DFT results

When GeInTe₂ (space group Imma, #74) is calculated with r²SCAN, the DOS near E_F (about ±0.4 eV) is 0.347 states/eV per atom and the energy per atom referenced to the R3̄m atomic arrangement is 0.906 meV/atom. When Se₆SnTe₄Ti₄ (space group P3m1, #156) (same cell size and shape as Hf₄SnSe₆Te₄) is calculated with rev-vdW-DF2, the DOS near E_F (about ±0.4 eV) is 0.605 states/eV per atom. When Se₃Te₅Ti₃V (space group P3m1, #156) is calculated with r2SCAN+rVV10, the DOS near E_F (about ±0.4 eV) is 0.434 states/eV per atom, the degree of spin polarisation around E_F is 14.39 % and the maximum atom-resolved spin moment is 1.318 μB. We ran PBEsol on CGe₆Si₅ (space group Pm, #6) (P = 1.5 GPa) and found that its DOS near E_F (about ±0.4 eV) is 0.085 states/eV per atom. We ran PBEsol on Co₃Fe₂IrTi₆ (space group I4mm, #107) (-4.5% (110) biaxial strain, out-of-plane dimension fixed) and found that its DOS near E_F (about ±0.4 eV) is 0.912 states/eV per atom, its degree of spin polarisation around E_F is 11.15 %, its maximum atom-resolved spin moment is 0.762 μB, its strain energy E_s is 77.75 meV/atom and its average in-plane stress (tensile positive) is -23.69 GPa. We ran r2SCAN+D3(BJ) on Ag₁₂Bi₃Sn (space group P4/mmm, #123) and found that its DOS near E_F (about ±0.4 eV) is 0.294 states/eV per atom. We ran TM on SbAs (space group Pmma) (Pmma order with 33% unlike pairs) (remark: doubtful) and found that its DOS near E_F (about ±0.4 eV) is 0.213 states/eV per atom. We ran PBEsol on Ir₄Ni (space group C2/m, #12) (P = 8 GPa) and found that its DOS near E_F (about ±0.4 eV) is 1.105 states/eV per atom. When CrFe₃Ta₄ (space group I4/mmm, #139) (ordered, space group I4/mmm, 42% unlike pairs) is calculated with MS1, the DOS near E_F (about ±0.4 eV) is 0.584 states/eV per atom, the degree of spin polarisation around E_F is 46.30 % and the maximum atom-resolved spin moment is 1.400 μB. We ran r2SCAN+D3(BJ) on Ca3Fe2O5Br2 (space group I4/mmm) (-3% biaxial strain in the (001) plane) and found that its DOS near E_F (about ±0.4 eV) is 0.206 states/eV per atom, its degree of spin polarisation around E_F is -51.72 %, its strain energy E_s is 15.49 meV/atom and its average in-plane stress (tensile positive) is -6.625 GPa. When Al₂CuIr₂Ni (space group P4mm, #99) (ε_[110] = -2.4%, uniaxial) is calculated with PBEsol, the DOS near E_F (about ±0.4 eV) is 0.553 states/eV per atom, the strain energy E_s is 7.093 meV/atom and the longitudinal stress in uniaxial tension (+) or compression (−) is -7.144 GPa. When Sb3Te4 (space group P63/m) is calculated with SG4, the DOS near E_F (about ±0.4 eV) is 0.511 states/eV per atom. We ran r2SCAN+rVV10 on Ge₄Hf₂Ni₄Ti (space group Immm, #71) (ε_[010] = +0.8%, uniaxial) and found that its DOS near E_F (about ±0.4 eV) is 0.404 states/eV per atom, its strain energy E_s is 0.535 meV/atom and its longitudinal stress in uniaxial tension (+) or compression (−) is 1.629 GPa. When Mn₃Zn₁₁ (space group Immm, #71) (biaxially strained by -1% in the (001) plane) is calculated with PBEsol, the DOS near E_F (about ±0.4 eV) is 0.505 states/eV per atom, the degree of spin polarisation around E_F is -27.70 %, the maximum atom-resolved spin moment is 3.238 μB, the strain energy E_s is 1.684 meV/atom and the average in-plane stress (tensile positive) is -2.041 GPa. When Si₂Sn (space group Pmna, #53) (ε_[010] = +3%, uniaxial) is calculated with HSE06, the DOS near E_F (about ±0.4 eV) is 0.092 states/eV per atom. When S₈Ti₅Zr (space group Cmmm, #65) (ε_[001] = +3%, uniaxial) is calculated with r²SCAN, the DOS near E_F (about ±0.4 eV) is 0.735 states/eV per atom and the longitudinal stress in uniaxial tension (+) or compression (−) is 4.481 GPa. When Ni₂Si₃SnSr₂ (space group Cm, #8) (under uniaxial strain of +1.5% in the [100] direction, other dimensions fixed) is calculated with HISS, the DOS near E_F (about ±0.4 eV) is 0.295 states/eV per atom, the strain energy E_s is 1.832 meV/atom and the longitudinal stress in uniaxial tension (+) or compression (−) is 1.991 GPa. We ran WC on As₃Mg₂Ni₁₀P (space group C2, #5) (biaxially strained by +3% in the (010) plane) and found that its DOS near E_F (about ±0.4 eV) is 0.665 states/eV per atom. We ran PBEsol on C₂N₅Nb₇ (space group Immm, #71) (biaxially strained by -1% in the (010) plane) and found that its DOS near E_F (about ±0.4 eV) is 0.434 states/eV per atom, its strain energy E_s is 5.025 meV/atom and its average in-plane stress (tensile positive) is -7.497 GPa. When CuPtCo2O4 (space group P2/c) (at 4 GPa) is calculated with r²SCAN (remark: doubtful: two programs disagree under PBEsol), the DOS near E_F (about ±0.4 eV) is 0.254 states/eV per atom. We ran rev-vdW-DF2 on Ti2SnPtTe8 (space group P2/m) and found that its DOS near E_F (about ±0.4 eV) is 0.612 states/eV per atom. We ran LDA on CCr₂N (space group Ama2, #40) and found that its DOS near E_F (about ±0.4 eV) is 0.532 states/eV per atom. When Ti4CoCu8Al3 (space group P4/mmm) (at 16 GPa) is calculated with PBEsol+SOC, the DOS near E_F (about ±0.4 eV) is 0.774 states/eV per atom, the maximum atom-resolved spin moment is 1.128 μB and the max. abs. orbital moment on a single atom is 0.082 μB. When C₂GaMo₃ (space group P6₃/mmc, #194) (same cell size and shape as Nb₃GaC₂) is calculated with LDA, the DOS near E_F (about ±0.4 eV) is 0.718 states/eV per atom. We ran HSE12s on AgBPt (space group P3̄m1, #164) (under uniaxial strain of -3% in the [112̄0] direction, other dimensions fixed) (remark: doubtful: the cells may differ in a second way, such as a distortion that only some of them made, so their differences needn't come from the stated change) and found that its DOS near E_F (about ±0.4 eV) is 0.321 states/eV per atom. When AlRuTi (space group Amm2, #38) (ε_[001] = +1.5%, uniaxial) is calculated with rev-vdW-DF2, the DOS near E_F (about ±0.4 eV) is 1.017 states/eV per atom, the strain energy E_s is 1.828 meV/atom and the longitudinal stress in uniaxial tension (+) or compression (−) is 2.707 GPa. When Co₄Ge₆Ta (space group I4̄2m, #121) is calculated with v2-sregTM (remark: doubtful: the average over energy may be far from the value at the Fermi level itself, and can even change the other way), the DOS near E_F (about ±0.4 eV) is 0.535 states/eV per atom. We ran r²SCAN on BaCoBi2 (space group Cmcm) (spins ferromagnetic) and found that its DOS near E_F (about ±0.4 eV) is 0.490 states/eV per atom, its degree of spin polarisation around E_F is -15.07 % and its maximum atom-resolved spin moment is 1.544 μB. We ran v2-sregTM on Ca₄Ir₂N₄PtRh (space group Fmmm, #69) and found that its DOS near E_F (about ±0.4 eV) is 0.342 states/eV per atom. When Cu₂Rh₇Sr₃ (space group R3̄m, #166) (P = 10 GPa) is calculated with HSE06, the DOS near E_F (about ±0.4 eV) is 0.607 states/eV per atom. When Au₃Cu (space group P2₁/m, #11) is calculated with HSE12s, the DOS near E_F (about ±0.4 eV) is 0.227 states/eV per atom. When Fe7Pd9 (space group I4/mmm) (+1% biaxial strain in the (110) plane) is calculated with PBEsol (remark: not the ground state), the DOS near E_F (about ±0.4 eV) is 1.526 states/eV per atom, the degree of spin polarisation around E_F is -13.20 %, the maximum atom-resolved spin moment is 2.988 μB, the strain energy E_s is 2.766 meV/atom and the average in-plane stress (tensile positive) is 3.019 GPa.